With r²SCAN, we obtain for Ti6WIn [R-3m] a normalized volume derivative of the magnetic moment, (V/M)(dM/dV) of 1.04 and a bulk modulus (K) of 115 GPa.

Calculations on V₆CoIr [Pm3̄] with r²SCAN yield a normalized volume derivative of the magnetic moment, (V/M)(dM/dV) of 9.70 and a bulk modulus (K) of 232 GPa.

Calculations on Y9In3O2 [P-3m1] with r²SCAN yield a normalized volume derivative of the magnetic moment, (V/M)(dM/dV) of 0.77 and a bulk modulus (K) of 71.4 GPa.

With r²SCAN+rVV10, we obtain for KEuGeS4 [P21] a normalized volume derivative of the magnetic moment, (V/M)(dM/dV) of 0.01 and a bulk modulus (K) of 23.2 GPa.

Calculations on Ni₅Ga₂Sb [I4/mmm] with r²SCAN yield a normalized volume derivative of the magnetic moment, (V/M)(dM/dV) of 4.97 and a bulk modulus (K) of 177 GPa.

With r²SCAN, we obtain for Y₄FeGa₁₂ [Im3̄m] a normalized volume derivative of the magnetic moment, (V/M)(dM/dV) of 1.16 and a bulk modulus (K) of 82.4 GPa.

Calculations on Cr₂Mn₂₁C₆ [P1] with r²SCAN yield a normalized volume derivative of the magnetic moment, (V/M)(dM/dV) of 1.89 and a bulk modulus (K) of 124 GPa.

Calculations on VCrGaN [P3̄m1] with r²SCAN yield a normalized volume derivative of the magnetic moment, (V/M)(dM/dV) of 1.97 and a bulk modulus (K) of 148 GPa.

Calculations on Nb₃VO₈ [Cm] with r²SCAN+U yield a normalized volume derivative of the magnetic moment, (V/M)(dM/dV) of 0.32 and a bulk modulus (K) of 148 GPa.

With r²SCAN, we obtain for ScFeGa [Imma] a normalized volume derivative of the magnetic moment, (V/M)(dM/dV) of 1.20 and a bulk modulus (K) of 104 GPa.

Calculations on RhO2 [Pa-3] with r²SCAN yield a normalized volume derivative of the magnetic moment, (V/M)(dM/dV) of 2.01 and a bulk modulus (K) of 283 GPa.

With r²SCAN, we obtain for CrRhZnGa [F4̄3m] a normalized volume derivative of the magnetic moment, (V/M)(dM/dV) of 0.68 and a bulk modulus (K) of 154 GPa.

With r²SCAN, we obtain for TaNbMnB₄ [Imm2] a normalized volume derivative of the magnetic moment, (V/M)(dM/dV) of 1.69 and a bulk modulus (K) of 263 GPa.

With r²SCAN, we obtain for Ti₆Ir₅Pd [C2/m] a normalized volume derivative of the magnetic moment, (V/M)(dM/dV) of 0.63 and a bulk modulus (K) of 227 GPa.

With r²SCAN, we obtain for Zr₃Fe₂Pd₂As₄ [Pm] a normalized volume derivative of the magnetic moment, (V/M)(dM/dV) of 1.22 and a bulk modulus (K) of 121 GPa.

With r²SCAN, we obtain for Fe4Co [I4/m] a normalized volume derivative of the magnetic moment, (V/M)(dM/dV) of 0.53 and a bulk modulus (K) of 183 GPa.